SnGeTi₄O₁₂ (C2) by vdW-DF-cx → average volume per atom 16 Å3/atom